DFT results

At the r2SCAN meta-GGA level, interstitial W in zinc-blende GaAs (F-43m) (in its lowest form at each charge) shows a relaxation volume for q = +2, E<sub>F</sub> at the VBM of 13.4 Å3, a trace of the relaxation volume tensor for q = +2, E<sub>F</sub> at the CBM of 48.9 Å3, a slope of defect formation energy vs. (001) biaxial tensile strain, charge state +2, Fermi level at VBM of -69 meV/%, a strain derivative of the defect formation energy for uniaxial stress along [110] (tensile strain positive), charge state +2, E<sub>F</sub> at the VBM, minimum over defect orientations of -39 meV/% and a max ∂E<sub>form</sub>/∂ε for [110] uniaxial stress, tension positive, maximum taken over orientations, charge state q = +2, ε<sub>F</sub> = VBM of -29 meV/%.
According to DD-r²SCAN, a carbon-for-oxygen substitution in β-Ga<sub>2</sub>O<sub>3</sub> (ground-state structure at each charge state q) (remark: not checked against measurements) has a relaxation volume for q = -1, E<sub>F</sub> at the VBM of 6.0 Å3 and a trace of the relaxation volume tensor for q = -1, E<sub>F</sub> at the CBM of -1.2 Å3.